Simulation summary

NiCrBaAs₂ (I4̄m2, no. 119) by SevenNet-l3i5 (machine-learned potential) (remark: without LO-TO splitting) → highest Γ-point phonon frequency 217 cm⁻¹
chalcopyrite InCuS₂, biaxially strained by +3% in the (001) plane, cell otherwise fixed by DFT-HSE06 → computed direct band gap 1.059 eV [lab value: unstrained InCuS2 (I-42d): band gap 1.53 eV (bulk)]
HfSnGe2O8 (Cmmm) by r2SCAN+SOC → computed direct band gap 2.567 eV
AuGeAs₂ (C2/m, no. 12), at 20 gigapascals by r2SCAN+SOC → electronic density of states near the Fermi level (within about 0.2 eV) 0.304 states/eV per atom
Sc4TiO8 (C2/m) by rigid-ion Morse (force field) (remark: doubtful: it relaxed to a cell whose proportions differ from the given one's by over 8%) → frequency of the lowest Γ-point optical mode (negative values denote imaginary frequencies) 102.9 cm⁻¹
MgSbSe₂I (C2/m, no. 12), -1.6% uniaxial strain parallel to [100] by DFT-PBEsol (remark: without LO-TO splitting) → highest Γ-point phonon frequency 270 cm⁻¹
BiBa₄AsO₈ (Cmmm, no. 65), -0.75% uniaxial strain parallel to [100] by DFT-PBEsol → mean atomic volume 16 Å3/atom
Au₂Y₂Te (P6̄m2, no. 187) by DFT-HSE06 → computed energy gap 0.0 eV